Calculated properties

Q: What does r2SCAN ΔSCF on r2SCAN+rVV10 geometries give for an O atom (bonded to C and Al, and to Zn of the surface) of intact adsorbed AlMe2(OiPr) on clean amorphous InGaZnO4 (coverage = 0.86/nm2) (remark: its lab check passed, but had no case like this; one small patch, and a learned potential made the glass)?
A: The oxygen 1s ionisation energy referred to the adsorbate-free surface's vacuum level after calibration against a single measured line is 537.30 eV, the oxygen 1s core-electron binding energy shift (ΔCEBE) from the same level in the substrate is 1.27 eV, the initial-state component of the O 1s binding energy shift with respect to the substrate line is 0.38 eV and the final-state (screening) contribution to the O 1s binding energy shift from the substrate line is 0.89 eV.

Task: estimate the transition-state theory on rev-vdW-DF2//r2SCAN+rVV10 result for the reaction Ge (second layer) + Si (top layer) → Ge (top layer) + Si (second layer) (direct exchange between the top two layers; the two bonded atoms swap places directly, with no adatom or vacancy to help) on biaxially strained (−3.0%) clean Si(001)-(2×1) (surface cell area 2.22 nm²) (remark: not checked against measurements; a bare dimer is flat rather than buckled in some state).
Answer: log k (base 10, s⁻¹), 400 °C 5.4, log k (base 10, s⁻¹), 600 °C 7.3, log k (base 10, s⁻¹), 800 °C 8.5 and log k (base 10, s⁻¹), 1000 °C 9.3

Q: What does r2SCAN ΔSCF on HSE06 geometries give for a C atom (bonded to 1 C at 1.64 Å and 3 Si at 1.90 to 1.93 Å; 2.6 Å from the defect's centre; 1.3 Å into the 4H-SiC from the interface at the Si face (0001) of 4H-SiC) at a regular C-C bond with added H (charge +1; 0.2 Å into the 4H-SiC from the interface at the Si face (0001) of 4H-SiC) in a stack of 4H-SiC/SiO2 heterostructure formed on the polar faces (model no. 4) (remark: atoms' shifts narrowly missed their lab check; one small model of the interface; the passivant doesn't stay bonded at the defect)?
A: The C 1s BE shift vs. the same atom without the defect is 0.42 eV.

Task: estimate the r2SCAN+rVV10 on rescaled rev-vdW-DF2 geometries result for a single Br-for-Al substitution in the terminating Al plane of RuAl(100) (remark: the same calculation in rev-vdW-DF2 missed its lab check on pure metals; metastable, as the impurity lies over 1 eV lower away from the site).
Answer: Br_Al defect formation energy with chemical potentials fixed by gas-phase HBr minus ½ H2 for Br and the elemental solid for Al 2.05 eV and E_seg (vs. equivalent site 5.8 Å deep, negative when this site is preferred) -2.71 eV

Task: estimate the DFT (LDA) result for a parallel bilayer of MoSe2 sliding from AbA BcB to AbA CaC stacking (at -1% biaxial strain, sites lettered from the bottom, anions in capitals) (remark: not checked against measurements).
Answer: shear DW energy (FK model) 1.062 eV/nm, formation energy of a tensile domain wall within the FK model 1.683 eV/nm and Frenkel–Kontorova soliton width for a tensile wall 5.78 nm

Task: estimate the ωB97M-V//r2SCAN+rVV10 result for HNMe2 adsorbed on bare monoclinic HfO2(001) (molecular adsorbate, areal density 0.95 nm⁻²) (remark: the surface is metastable, as it has a lower form).
Answer: energy of adsorption, negative when adsorption is favorable -1.76 eV

Q: What does r2SCAN-D4//ωB97X-D3(BJ) give for the reaction SbOBr(g) → SbO(g) + Br(g) (remark: not checked against measurements)?
A: The bond dissociation energy (BDE) at 0 K is 2.98 eV.

Task: estimate the harmonic transition-state theory on rev-vdW-DF2 result for the reaction Cu(dmap)2* → Cu(CH3N(CH3)CH2C(CH3)O)(dmap)* + H* on Al-terminated θ-CuAl2(001) precovered with 3.8 CH3 per nm² (1.83 nm² cell, dmap: 1-dimethylamino-2-propoxide) (remark: this method missed its lab check on clean surfaces' barriers; the barrier may be too high, as the path starts above the reactants' lowest state; the surface itself rearranges; the layer rearranges into a higher form than its reference, and a lower one may exist; the search may have missed a lower arrangement of the layer; may be too fast, as any rise to the separated fragments isn't counted).
Answer: log₁₀ of the reaction probability per gas-surface collision at 300 °C, without blocking by the layer 0.0

Q: What does rev-vdW-DF2 give for platinum pentafluoride (PtF5) (space group P2_1/c, #14) (remark: not checked against measurements; open d shells are described poorly without a U)?
A: The ΔfG at T = 200 °C, harmonic, referenced to Pt(s) + F2(g) at p(F2) = 1 bar is -0.889 eV atom⁻¹, the ΔfG at T = 300 °C, harmonic, referenced to Pt(s) + F2(g) at p(F2) = 1 bar is -0.824 eV atom⁻¹ and the ΔfG at T = 400 °C, harmonic, referenced to Pt(s) + F2(g) at p(F2) = 1 bar is -0.760 eV atom⁻¹.

Task: estimate the ωB97X-D3(BJ) result for the reactant complex of the gas-phase insertion WOF4 + SiH2 → WO(SiH2F)F3 (singlet).
Answer: r(W–F) of the scissile bond 1.84 Å, Mayer bond order of the reaction's scissile W–F bond 1.04, r_W–Si (bond formed during the reaction) 3.68 Å, Mayer bond order for the tungsten–silicon bond established in the course of the reaction 0.12, r_Si–F (bond formed during the reaction) 4.16 Å and Mayer bond order for the silicon–fluorine bond established in the course of the reaction 0.00

Q: What does DFT-r2SCAN give for C hopping between interstitial positions in Ni2Al3 (space group P-3m1, #164) (remark: not checked against measurements)?
A: The activation barrier for 3D migration neglecting zero-point vibrational energy is 0.91 eV and the migration energy for three-dimensional diffusion including zero-point energy is 0.88 eV.

Task: estimate the HISS result for interstitial O in amorphous In-Ga-Zn-O with an In:Ga:Zn atomic ratio of 1:2:1 (where, in charge state 0, a peroxide bond joins an O lying 2.03 Å from Zn and 2.17 Å from In to an O lying 2.18, 2.25 and 2.52 Å from three In atoms) (remark: a learned potential made the glass; not checked against measurements, and a related check on crystals missed; one site in one model).
Answer: E_CBM - E(2−/0) 1.90 eV and E(2−/0) - E_VBM 1.73 eV

Q: What does DD-RSH-CAM give for a Ru interstitial (Ru_{i}) in alpha-germanium telluride (space group R3m, #160) (remark: a lower state may be missing; a further charge may be stable; this method missed its lab check)?
A: The highest stable defect charge state is 0.00 e.

Q: What does harmonic transition-state theory on rev-vdW-DF2 give for the reaction Me-amd* → CH3CNCH3* + CH3N* on Si-terminated MnP-type RhSi(011) (axes b < a < c) (Me-amd: N,N'-dimethylacetamidinate) (remark: this method missed its lab check on barriers)?
A: The base-10 logarithm of the forward reaction rate constant in s⁻¹ at 200 °C is 2.3, the base-10 logarithm of the forward reaction rate constant in s⁻¹ at 300 °C is 4.2, the base-10 logarithm of the forward reaction rate constant in s⁻¹ at 400 °C is 5.5 and the log10 of the site-normalized backward rate constant in s⁻¹ at unit coverages, 300 °C is 10.9.

Q: What does transition-state theory on rev-vdW-DF2//r2SCAN+rVV10 give for the reaction O-H* + Ru(acac)2(CO)2 → O-Ru(acac)(CO)2* + Hacac (Ru(acac)2(CO)2 = bis(acetylacetonato)dicarbonylruthenium) on β-Si3N4(0001) with 6.0 OH/nm² and 6.0 NH/nm² (1.50 nm² supercell, gas pressure 10 Pa) (remark: this method missed its lab check on sticking probabilities; the saddle may be that of another motion; the slab has a lower form)?
A: The Arrhenius Ea of the reaction from the adsorbed state at 250 °C is 1.14 eV, the log10 of the first-order rate constant for reaction of the adsorbed species, in s⁻¹, at 250 °C is 2.2, the lg(k_rev/s⁻¹), T = 250 °C is 10.2 and the base-10 logarithm of the reactive sticking coefficient, 250 °C is -11.3.

Task: estimate the transition-state theory on ωB97M-V//r2SCAN+rVV10 result for tetrakis(dimethylamido)hafnium adsorbed on a full inhibitor layer of butylphosphonic acid (bound by BuPO3H2 + OH* → PC4H10O3* + H2O; 3.4 per nm²) on amorphous SiO2 surface bearing 4.1 OH groups per nm² (1.45 nm² supercell, gas pressure 10 Pa) (remark: not checked against measurements; one patch of a glass that a learned potential made; the slab has a lower form; with estimated vibrations).
Answer: log10 of the equilibrium fractional coverage by the intact molecule at 250 °C, ignoring reactions -8.5

Task: estimate the HSE06 on r2SCAN geometries result for one additional Al atom in an amorphous SiOₓ network with x = 1.5 (charge state 0, averaged over cells) (remark: not checked against measurements; the glass is a bond-switching model).
Answer: energy barrier to migrate 10 Å from the most stable site 2.20 eV

Q: What does r2SCAN+rVV10 give for the reaction Si-C + H2 → Si-H + H-C of one molecule with one Si-C bond in amorphous SiOCN network in which 11% of the atoms are hydrogen (simulation cell Si40O40N18C10H14) (at one 1.84 Å bond picked as typical, with the attacked Si bonded to 1 O, 2 N and 1 C, and the leaving C to 2 H and 2 Si at angles of 106°, 113° and 114° to the bond, before the molecule comes) (remark: the glass is a bond-switching model)?
A: The attacked-Si Bader charge is 3.07 e and the Bader effective charge of the departing C atom is -1.51 e.

Task: estimate the scalar-relativistic MP2 result for an isolated pair of neutral Ne and Ga atoms (lowest electronic state found, relative to the separate atoms) (remark: not checked against measurements; less sure, as one determinant describes the pair poorly).
Answer: pair potential V(r) at r = 0.7 Å 218.5 eV

Q: What does LAK on r2SCAN geometries give for InAs (F-43m) with Y on 6.25% of the In sites (1.1×10²¹ cm⁻³) (periodic array of neutral dopants, at the undoped r2SCAN+rVV10 lattice, no spin-orbit coupling) (remark: not checked against measurements)?
A: The mean energy of the second-lowest Y d level in the conduction band (above the valence band edge) is 4.21 eV, the bottom of the second-lowest Y d level in the conduction band (above the valence band edge) is 3.74 eV, the top of the second-lowest Y d level in the conduction band (above the valence band edge) is 4.78 eV, the filling of the second-lowest Y d level in the conduction band is 0.0 % and the share on Y of the second-lowest Y d level in the conduction band is 33 %.

Q: What does DFT (LDA) give for an antiparallel bilayer of CdBr2 on InSe in AbbA CbA stacking (sites lettered from the bottom, anions in capitals, strained to a common lattice) (remark: not checked against measurements)?
A: The calculated energy gap is 1.58 eV.

Q: What does transition-state theory on optB88-vdW//r2SCAN+rVV10 give for (cyclopentadienyl)tris(dimethylamido)hafnium adsorbed on a full inhibitor layer of 1-hexyne (bound by BuCCH → C6H9* + ½ H2; 5.4 per nm²) on clean W(110) (1.48 nm² supercell, gas pressure 10 Pa) (remark: not checked against measurements; with estimated vibrations)?
A: The log10 of the equilibrium fractional coverage by the intact molecule at 250 °C, ignoring reactions is -8.1.

Q: What does rev-vdW-DF2//r2SCAN+rVV10 give for the reaction SiMe3Cl → SiMe3* + Cl* (dissociative adsorption) on TiN(100) clean surface (surface cell area 1.16 nm²) (remark: not checked against measurements; its electronic state is in doubt)?
A: The E_ads of the unreacted molecule (negative = bound) is -0.57 eV.

Task: estimate the rev-vdW-DF2 result for solid W(dmamp)2(NtBu)2 (molecular solid, P-1, 2 f.u. per primitive cell) (remark: this method missed its lab check on differences between like compounds; melting and decomposition are ignored; this method overstates metal-organics' vapor pressures, on average over tenfold; this functional's sublimation energies depend on the pseudopotentials).
Answer: base-10 logarithm of the vapor pressure in Pa at 25 °C -4.2, base-10 logarithm of the vapor pressure in Pa at 100 °C 0.3, base-10 logarithm of the vapor pressure in Pa at 150 °C 2.4, base-10 logarithm of the vapor pressure in Pa at 200 °C 4.0 and T_sub at a vapor pressure of 1 Torr 416 K